## Cl + Cs system (two neutral atoms in free space), lowest potential curve found, separated-atom asymptote set to zero
scalar-relativistic Hartree-Fock results
remark: not checked against measurements
pair interaction energy at an interatomic distance of 0.25 Å: 9650.2 eV
pair interaction energy at an interatomic distance of 0.3 Å: 6381.5 eV
pair interaction energy at an interatomic distance of 0.35 Å: 4303.3 eV
pair interaction energy at an interatomic distance of 0.4 Å: 3025.8 eV
pair interaction energy at an interatomic distance of 0.45 Å: 2208.8 eV
pair interaction energy at an interatomic distance of 0.5 Å: 1662.8 eV

## low-density amorphous InGaZnO4 (4.75 g/cm³), Ga atom (with a share of the trapped electrons; neighbours O at 1.77, 1.83 and 1.84 Å; nearest metal Zn at 2.75 Å; 1.71 Å from the defect) at an O vacancy (charge 0; the missing O was bonded to 1 In, 1 Ga and 1 Zn; nearest metals In at 1.6 Å, Ga at 1.7 Å, Zn at 1.8 Å, In at 3.7 Å and Zn at 4.0 Å)
DFT-r2SCAN results
remark: not checked against measurements; a learned potential made the glass; with the core hole its sign may differ
ΔEB(Ga 1s, initial state) with respect to the pristine-film Ga average: 0.18 eV
initial-state ΔBE(Ga 1s) vs. the same atom without the defect: 0.54 eV

## CaNi2P2 (calcium nickel phosphide) [I4/mmm], r2SCAN-optimized geometry
DFT-r2SCAN results
a-axis ρ₀λ figure of merit in the constant-mean-free-path approximation: 13.7 ×10⁻¹⁶ Ω m²
(ρ₀λ)_c, constant mean free path: 10.1 ×10⁻¹⁶ Ω m²
ρ·λ (constant-MFP model, with ρ taken as 3/Tr σ): 12.3 ×10⁻¹⁶ Ω m²

## tantalum mononitride (TaN) [P-6m2], silver incorporated on the tantalum sublattice
DFT-r2SCAN results
q_Bader(Ag): 0.27 e
μ(Ag): 0.0 μ_B
defect relaxation volume: 2.2 Å^3
d_min(Ag-N): 2.39 angstrom
d_min(Ag-Ta): 2.83 angstrom

## the gas-phase ligand exchange Ti(CH3)Cl3 + Si2H6 → TiHCl3 + CH3SiH2SiH3
ωB97X-D3(BJ) results
Ti-H distance (new bond, first product): 1.65 angstrom
Ti–H Mayer bond order in the first product (new bond): 0.97
Hirshfeld charge of Ti in the first product: 0.44 e
length of the newly formed Si–C bond in the second product: 1.88 angstrom
BO_Mayer(Si–C) of the new bond in product 2: 1.11
Hirshfeld partial charge on Si at the reaction center of the second product: 0.23 e

## silicon (Si), indium at a substitutional site paired with aluminum at a substitutional site, most favourable atomic arrangement for each defect charge
DFT-HSE06 results
remark: the pair may not be bound; a charge isn't stable at this strain
thermodynamic transition level ε(-1/-2) relative to the valence band maximum at a hydrostatic volumetric strain of -1.5%: 1.137 eV
charge transition level ε(-1/-2) relative to the VBM at -2% biaxial strain in the (001) plane, most favorable defect orientation: 1.059 eV
charge transition level ε(-1/-2) relative to the VBM at +2% biaxial strain in the (001) plane, most favorable defect orientation: 0.988 eV
thermodynamic transition level (-1/-2) relative to the valence band maximum, uniaxial stress along [110] giving -1% strain, energetically preferred orientation: 1.097 eV
thermodynamic transition level (-1/-2) relative to the valence band maximum, uniaxial stress along [110] giving +1% strain, energetically preferred orientation: 1.127 eV

## tricarbonyl(1,3-cyclohexadiene)ruthenium adsorbed on bare Cu2O(111), coverage 0.81 per nm², intact
RPBE-D3//r²SCAN+rVV10 results
remark: not checked against measurements; a bond of the surface opens
adsorption energy (negative if bound): -1.55 eV

## amorphous oxide with a metal composition of In:Ga:Zn = 3:1:1, In atom (with a share of the trapped electrons; neighbours O at 2.08, 2.26, 2.30 and 2.30 Å; nearest metal Zn at 2.89 Å; 1.92 Å from the defect) at an O vacancy (charge 0; the missing O was bonded to 2 In and 1 Zn; nearest metals In at 1.7 Å, Zn at 1.8 Å, In at 1.9 Å, In at 3.3 Å and Zn at 3.3 Å)
DFT-r2SCAN results
remark: not checked against measurements; a learned potential made the glass; it may ionize in a larger cell; includes a lasting rearrangement of the glass; with the core hole its sign may differ
ΔEB(In 1s, initial state) with respect to the pristine-film In average: 0.12 eV
initial-state ΔBE(In 1s) vs. the same atom without the defect: 0.19 eV